CuSe3 (space group P4/mmm)
functional: PET-OMAD-S (machine-learned potential)
formation enthalpy: 0.09 eV per atom

orthorhombic MoGeSi (space group No. 62), +2.4% biaxial strain in (001), no Poisson relaxation
functional: DFT-PBEsol
density of states N(E) averaged over approximately EF ± 0.4 eV: 0.127 states/eV per atom
strain-induced change in total energy: 21.67 meV atom⁻¹
average in-plane stress (tensile positive): 9.398 GPa

monoclinic Ti2NiS2Se2 (space group No. 8)
functional: DFT-PBEsol
formation enthalpy: -1.12 eV per atom

alpha-cristobalite SiO2 (space group P41212), +1% uniaxial strain along [001]
functional: DFT-PBEsol
average lateral strain: 0.139 %

rhombohedral VZrN2 (space group No. 166), P = 4 GPa
functional: DFT (r2SCAN)
volume change: -1.389 %

hcp Cu (space group P63/mmc)
functional: RPBE
theoretical E_gap: 0.00 eV
experimental value: Cu (Fm-3m): band gap 0 eV (a metal, no gap)

1T-SnSe2 (space group P-3m1)
functional: GW (G₀W₀@PBE)
theoretical smallest valence-to-conduction band gap at the same k-point: 1.351 eV
experimental value: smallest direct gap 1.62 eV (CdI2 type, single crystal, 300 K, forbidden direct transitions, optical absorption edge)

trigonal VSSe (space group No. 156), biaxially strained by +1.6% in the (0001) plane
functional: r²SCAN+rVV10
total magnetic moment per atom: 0.33 Bohr magnetons per atom

Cu6AlGa (space group Pmm2), at 10 GPa
functional: DFT-PBEsol
longest Cu–X distance (X = first-shell neighbor): 2.537 Å
volume change: -5.597 %

monoclinic In8P3As5 (space group No. 6)
functional: PET-OMat-S+D3(BJ) (machine-learned potential)
elastic Debye temperature θD: 249.4 K

ScInAl2N4 (space group Pm)
functional: MACE-MPA-0 (machine-learned potential)
K0: 147 GPa

kappa-Fe3AlC (space group Pm-3m), +1.5% uniaxial strain along [001]
functional: DFT-PBEsol
D_calc: 6.638 g/cm3
mean nearest-neighbour distance: 2.011 Å
shortest C–X distance (X in the first shell): 1.851 Å
longest C–X distance (X = first-shell neighbor): 1.884 Å
average lateral strain: -0.269 %